DFT results

formula; symmetry; theory; theoretical band gap [eV]
Co8RuSe8; Fm-3m, No. 225; HSE06; 0.00